First-principles data

At the DFT-HSE06 level, chalcopyrite LiGaTe2 shows a computed direct band gap of 2.57 eV, a computed band gap including spin-orbit coupling of 2.22 eV, a density ρ of 4.59 g cm⁻³ and an energy above the convex hull of competing phases of -36 meV/atom. In experiments on LiGaTe2 (I-42d), the band gap is 2.31 eV (chalcopyrite).
According to r²SCAN+rVV10, Ag2CdSnTe3S [Cm, no. 8] has a density ρ of 5.83 g cm⁻³, an energy above the convex hull of competing phases of 53 meV/atom and a cohesion energy of 2.98 eV atom⁻¹.
At the RPBE level, LuPb2(001) surface [I4/mmm, no. 139] (remark: relaxed again to a c axis 8% longer than its try's) shows a RPBE ΔE_ads(*N) of -0.69 eV.
According to DFT-r2SCAN, Ho2WO6 [P2/c] has an atomic volume of 12.2 Å³ per atom.